Computed values

formula, system, method, remark, 0 K thermochemical threshold energy [eV]
electron-impact ion-pair formation from gas-phase C2H3F giving C2H3⁺ and F⁻, parent molecule: fluoroethylene, CCSD(T)//ωB97X-D3(BJ), not checked against measurements, 10.55
gas-phase ion-pair formation e⁻ + Zr(SiH3)(OMe)3 → Zr(OMe)3⁺ + SiH3⁻ + e⁻, -, PBE0-D3(BJ)//ωB97X-D3(BJ), not checked against measurements, 7.16
the gas-phase ion-pair formation e⁻ + VO(OMe) → V(OMe)⁺ + O⁻ + e⁻, -, PBE0-D3(BJ)//ωB97X-D3(BJ), not checked against measurements, 11.31
the gas-phase ion-pair formation e⁻ + GeBr2I → GeBr2⁺ + I⁻ + e⁻, -, r2SCAN-D4//ωB97X-D3(BJ), not checked against measurements, 7.58
ZrF3 + Cl⁻ channel of DEA to gaseous ZrF3Cl, -, CCSD(T)//ωB97X-D3(BJ), not checked against measurements, 1.56
gas-phase dissociative ionization e⁻ + SiEt(OMe)3 → Si(OMe)3⁺ + C2H5 + 2 e⁻, -, ωB97M-V//ωB97X-D3(BJ), not checked against measurements, 9.99
the gas-phase dissociative electron attachment e⁻ + GaH3 → GaH2⁻ + H, -, B2GP-PLYP-D3(BJ)//ωB97X-D3(BJ), not checked against measurements, 2.28
"gas-phase electron–InHCl collision process yielding the InH⁺ fragment ion, a neutral Cl atom and 2 free electrons", -, CCSD(T)//ωB97X-D3(BJ), not checked against measurements, 10.65